Calculated properties

We ran r²SCAN on Ac3Al4Sn2 (C2/m) and found that its CIE 1976 lightness is 75, its a* value is 4, its b* (CIELAB color) is 0.00 and its C* is 4.
We ran r²SCAN on LaPtSi (I41md) and found that its CIE 1976 lightness is 70, its a* value is 7, its b* (CIELAB color) is 7 and its C* is 10.
When LaRhSi2 (P21/m) is calculated with r²SCAN, the CIE 1976 lightness is 74, the a* value is -1, the b* (CIELAB color) is 3 and the C* is 4.
When Sc4Rh2Zn (R-3m) is calculated with r²SCAN, the CIE 1976 lightness is 71, the a* value is 7, the b* (CIELAB color) is 3 and the C* is 8.
We ran r²SCAN on VW4Al (C2/m) and found that its CIE 1976 lightness is 79, its a* value is 0.00, its b* (CIELAB color) is 1 and its C* is 1.
When Hf2Pt4Zn3 (C2/m) is calculated with r²SCAN, the CIE 1976 lightness is 78, the a* value is 3, the b* (CIELAB color) is 6 and the C* is 7.
When VZn2In (P4/mmm) is calculated with r²SCAN, the CIE 1976 lightness is 77, the a* value is 0.00, the b* (CIELAB color) is 2 and the C* is 2.
We ran r²SCAN on YbFe6Ge6 (P6/mmm) and found that its CIE 1976 lightness is 77, its a* value is -1, its b* (CIELAB color) is 4 and its C* is 5.
When SrPdAuGa2 (P4/nmm) is calculated with r²SCAN, the CIE 1976 lightness is 87, the a* value is -3, the b* (CIELAB color) is 9 and the C* is 10.
When LaPdPtAl (R3m) is calculated with r²SCAN, the CIE 1976 lightness is 75, the a* value is 13, the b* (CIELAB color) is 2 and the C* is 13.
When CaNpP2 (R-3m) is calculated with r²SCAN, the CIE 1976 lightness is 66, the a* value is 1, the b* (CIELAB color) is -4 and the C* is 4.
When La2Cu4Zn5 (Fmmm) is calculated with r²SCAN, the CIE 1976 lightness is 80, the a* value is 2, the b* (CIELAB color) is 3 and the C* is 3.
When BaAg4As3 (P4/mmm) is calculated with r²SCAN, the CIE 1976 lightness is 65, the a* value is -1, the b* (CIELAB color) is -6 and the C* is 6.
When Th4GeAsTe2 (P2/m) is calculated with r2SCAN+rVV10, the CIE 1976 lightness is 57, the a* value is -2, the b* (CIELAB color) is -8 and the C* is 8.
When CaPt4In (F-43m) is calculated with r²SCAN, the CIE 1976 lightness is 81, the a* value is 3, the b* (CIELAB color) is -6 and the C* is 6.
We ran r²SCAN on SrMgZnGa2 (I-4m2) and found that its CIE 1976 lightness is 80, its a* value is -7, its b* (CIELAB color) is 2 and its C* is 7.